DFT results

r2SCAN+rVV10 run on monoclinic Ge2SeS (P21/m) finished: bulk modulus divided by modulus of rigidity = 1.39, longitudinal sound velocity = 3.52 km/s, transverse sound velocity = 2.13 km/s, average sound speed v_avg = 2.36 km/s, T_D = 249 K, minimum lattice thermal conductivity κ_min = 0.55 W/m-K
r2SCAN+rVV10 run on rhombohedral Tl2Zr(BO3)2 (R-3m) finished: average Bader charge of Tl = 0.78 e, average Bader charge of Zr = 2.76 e, average Bader charge of B = 2.42 e, average Bader charge of O = -1.53 e
r2SCAN run on monoclinic HfTi3Bi2 (C2/m) finished: Fermi-level density of states g(E_F) in the presence of SOC = 0.52 per eV per atom
r2SCAN run on tetragonal PrNi2Si2 (I4/mmm) finished: real relative permittivity (n² − k²) at 633 nm = -0.04, imaginary dielectric function ε_2(633 nm) = 9.1